DFT results

C-type (bixbyite) Y2O3(111) without adsorbates, surface Y atom (bonded to 5 O, and to 2 O of the adsorbate; 1.1 Å below the adsorbate-free surface's top heavy atom) beside reacted hexafluoroacetylacetone (enol) (split into C5HF6O2 (on Y) and H (on O)), adsorption density 0.52 nm⁻²
functional: PBEsol ΔSCF on r2SCAN+rVV10 geometries
remark: its lab check passed, but had no case like this; other products may be lower; less sure for a transition metal in a compound
ΔBE(Y 3d5/2) vs. the substrate peak: 0.29 eV

α-cristobalite SiO2(101) with 4.9 single silanols per nm², Y atom (bonded to 15 C, and to O of the surface) of intact adsorbed Y(EtCp)3, coverage 0.61 per nm²
functional: HSE06 ΔSCF on r2SCAN+rVV10 geometries
remark: not checked against measurements; less sure for a transition metal in a compound
core-level Y 3d5/2 binding-energy shift (relative to Y bonded to 15 C in gaseous Y(EtCp)3): -0.23 eV